Simulation summary

Crystal; Symmetry; Case; Functional; Remark; Result
monoclinic ZrO2; P21/c; Nb on Zr's site next to Si on Zr's site, in its lowest form at each charge; DFT-HSE06; "the supercell may bias an open shell's anisotropy; not checked against measurements"; "change in formation energy at a hydrostatic volume change of -1.5% (charge -1, Fermi level at the valence band top) 28 meV; change in formation energy at a hydrostatic volume change of +1.5% (charge -1, Fermi level at the valence band top) -13 meV; change in formation energy at -2% biaxial strain in the (001) plane (charge -1, Fermi level at the valence band top) -162 meV; change in formation energy at +2% biaxial strain in the (001) plane (charge -1, Fermi level at the valence band top) 5 meV; change in formation energy at -1% strain under uniaxial stress along [100] (charge -1, Fermi level at the valence band top) 65 meV; change in formation energy at +1% strain under uniaxial stress along [100] (charge -1, Fermi level at the valence band top) -69 meV"
aluminium arsenide; -; Cu(Al) defect, most stable configuration of each charge state; DFT-HSE06; "the spin is unsure; not checked against measurements"; "change in formation energy at a hydrostatic volume change of -1.5% (charge 0) -23 meV; change in formation energy at a hydrostatic volume change of +1.5% (charge 0) 20 meV; change in formation energy at -2% biaxial strain in the (001) plane in the most favourable orientation (charge 0) -184 meV; change in formation energy at +2% biaxial strain in the (001) plane in the most favourable orientation (charge 0) -45 meV; change in formation energy at -1% strain under uniaxial stress along [110] in the most favourable orientation (charge 0) -28 meV; change in formation energy at +1% strain under uniaxial stress along [110] in the most favourable orientation (charge 0) -41 meV"
rock-salt tantalum monocarbide; No. 225; Re(Ta) defect; DFT-PBEsol; not checked against measurements; "change in formation energy at a hydrostatic volume change of -1.5% -66 meV; change in formation energy at a hydrostatic volume change of +1.5% 64 meV; change in formation energy at -2% biaxial strain in the (001) plane -171 meV; change in formation energy at +2% biaxial strain in the (001) plane 125 meV; change in formation energy at -1% strain under uniaxial stress along [100] -33 meV; change in formation energy at +1% strain under uniaxial stress along [100] 28 meV"
wurtzite ZnO; P63mc; Cu on Zn's site next to Sn on Zn's site, in its lowest form at each charge; DFT-HSE06; not checked against measurements; "change in formation energy at a hydrostatic volume change of -1.5% (charge +1, Fermi level at the valence band top) 164 meV; change in formation energy at a hydrostatic volume change of +1.5% (charge +1, Fermi level at the valence band top) -174 meV; change in formation energy at -2% biaxial strain in the (001) plane (charge +1, Fermi level at the valence band top) 412 meV; change in formation energy at +2% biaxial strain in the (001) plane (charge +1, Fermi level at the valence band top) -444 meV; change in formation energy at -1% strain under uniaxial stress along [100] in the most favourable orientation (charge +1, Fermi level at the valence band top) 68 meV; change in formation energy at +1% strain under uniaxial stress along [100] in the most favourable orientation (charge +1, Fermi level at the valence band top) -58 meV"
cubic indium sesquioxide; -; Zn(In)–V(O), most stable configuration of each charge state; DFT-HSE06; not checked against measurements; "change in formation energy at a hydrostatic volume change of -1.5% (charge +1, Fermi level at the valence band top) -32 meV; change in formation energy at a hydrostatic volume change of +1.5% (charge +1, Fermi level at the valence band top) 20 meV; change in formation energy at -2% biaxial strain in the (001) plane in the most favourable orientation (charge +1, Fermi level at the valence band top) -48 meV; change in formation energy at +2% biaxial strain in the (001) plane in the most favourable orientation (charge +1, Fermi level at the valence band top) 19 meV; change in formation energy at -1% strain under uniaxial stress along [110] in the most favourable orientation (charge +1, Fermi level at the valence band top) -38 meV; change in formation energy at +1% strain under uniaxial stress along [110] in the most favourable orientation (charge +1, Fermi level at the valence band top) -27 meV"
beta-Si3N4; P63/m; B on Si's site next to Ti on Si's site, in its lowest form at each charge; DFT-HSE06; "the supercell may bias an open shell's anisotropy; not checked against measurements"; "change in formation energy at a hydrostatic volume change of -1.5% (charge 0) -13 meV; change in formation energy at a hydrostatic volume change of +1.5% (charge 0) 5 meV; change in formation energy at -2% biaxial strain in the (001) plane (charge 0) -7 meV; change in formation energy at +2% biaxial strain in the (001) plane (charge 0) -125 meV; change in formation energy at -1% strain under uniaxial stress along [100] in the most favourable orientation (charge 0) -28 meV; change in formation energy at +1% strain under uniaxial stress along [100] in the most favourable orientation (charge 0) -66 meV"
aluminium nitride; -; Li(Al)–Si(Al), most stable configuration of each charge state; DFT-HSE06; not checked against measurements; "change in formation energy at a hydrostatic volume change of -1.5% (charge -1, Fermi level at the valence band top) -16 meV; change in formation energy at a hydrostatic volume change of +1.5% (charge -1, Fermi level at the valence band top) 7 meV; change in formation energy at -2% biaxial strain in the (001) plane (charge -1, Fermi level at the valence band top) 168 meV; change in formation energy at +2% biaxial strain in the (001) plane (charge -1, Fermi level at the valence band top) -248 meV; change in formation energy at -1% strain under uniaxial stress along [100] in the most favourable orientation (charge -1, Fermi level at the valence band top) 30 meV; change in formation energy at +1% strain under uniaxial stress along [100] in the most favourable orientation (charge -1, Fermi level at the valence band top) -56 meV"
quartz (silicon dioxide); No. 154; Ge(Si)–Mg(Si), most stable configuration of each charge state; DFT-HSE06; "the supercell may bias an open shell's anisotropy; not checked against measurements"; "change in formation energy at a hydrostatic volume change of -1.5% (charge -1, Fermi level at the valence band top) 48 meV; change in formation energy at a hydrostatic volume change of +1.5% (charge -1, Fermi level at the valence band top) -49 meV; change in formation energy at -2% biaxial strain in the (001) plane (charge -1, Fermi level at the valence band top) 164 meV; change in formation energy at +2% biaxial strain in the (001) plane (charge -1, Fermi level at the valence band top) -174 meV; change in formation energy at -1% strain under uniaxial stress along [100] in the most favourable orientation (charge -1, Fermi level at the valence band top) 2 meV; change in formation energy at +1% strain under uniaxial stress along [100] in the most favourable orientation (charge -1, Fermi level at the valence band top) -72 meV"
gallium(III) phosphide; -; Ni(Ga) defect, most stable configuration of each charge state; DFT-HSE06; "the spin is unsure; not checked against measurements"; "change in formation energy at a hydrostatic volume change of -1.5% (charge 0) -50 meV; change in formation energy at a hydrostatic volume change of +1.5% (charge 0) 46 meV; change in formation energy at -2% biaxial strain in the (001) plane in the most favourable orientation (charge 0) -88 meV; change in formation energy at +2% biaxial strain in the (001) plane in the most favourable orientation (charge 0) 62 meV; change in formation energy at -1% strain under uniaxial stress along [110] in the most favourable orientation (charge 0) -20 meV; change in formation energy at +1% strain under uniaxial stress along [110] in the most favourable orientation (charge 0) 16 meV"
α-Al2O3; R-3c; Hf on Al's site next to Y on Al's site, in its lowest form at each charge; DFT-HSE06; not checked against measurements; "change in formation energy at a hydrostatic volume change of -1.5% (charge +1, Fermi level at the valence band top) 561 meV; change in formation energy at a hydrostatic volume change of +1.5% (charge +1, Fermi level at the valence band top) -546 meV; change in formation energy at -2% biaxial strain in the (001) plane (charge +1, Fermi level at the valence band top) 1554 meV; change in formation energy at +2% biaxial strain in the (001) plane (charge +1, Fermi level at the valence band top) -1237 meV; change in formation energy at -1% strain under uniaxial stress along [100] in the most favourable orientation (charge +1, Fermi level at the valence band top) 265 meV; change in formation energy at +1% strain under uniaxial stress along [100] in the most favourable orientation (charge +1, Fermi level at the valence band top) -224 meV"
zinc-blende ZnS; No. 216; Co(Zn) defect, most stable configuration of each charge state; DFT-HSE06; not checked against measurements; "change in formation energy at a hydrostatic volume change of -1.5% (charge 0) -7 meV; change in formation energy at a hydrostatic volume change of +1.5% (charge 0) 6 meV; change in formation energy at -2% biaxial strain in the (001) plane in the most favourable orientation (charge 0) -8 meV; change in formation energy at +2% biaxial strain in the (001) plane in the most favourable orientation (charge 0) 6 meV; change in formation energy at -1% strain under uniaxial stress along [110] in the most favourable orientation (charge 0) -2 meV; change in formation energy at +1% strain under uniaxial stress along [110] in the most favourable orientation (charge 0) 2 meV"
baddeleyite-type hafnium dioxide; -; Sn(Hf)–Cu(i), most stable configuration of each charge state; DFT-HSE06; not checked against measurements; "change in formation energy at a hydrostatic volume change of -1.5% (charge +1, Fermi level at the valence band top) 125 meV; change in formation energy at a hydrostatic volume change of +1.5% (charge +1, Fermi level at the valence band top) -152 meV; change in formation energy at -2% biaxial strain in the (001) plane (charge +1, Fermi level at the valence band top) 63 meV; change in formation energy at +2% biaxial strain in the (001) plane (charge +1, Fermi level at the valence band top) -153 meV; change in formation energy at -1% strain under uniaxial stress along [100] (charge +1, Fermi level at the valence band top) 11 meV; change in formation energy at +1% strain under uniaxial stress along [100] (charge +1, Fermi level at the valence band top) -12 meV"